[GGA-PBEsol] RuIr2Co2 (P-3m1), 120° spin spiral: mean distance to the closest neighbouring atom = 2.527 Å
[r2SCAN+rVV10] SnHf2S2Se4 (P3m1), on the lattice of SnPt2S2Se4: mean distance to the closest neighbouring atom = 2.600 Å, ⟨dNN⟩ (Hf site, 6-fold coordination) = 2.612 Å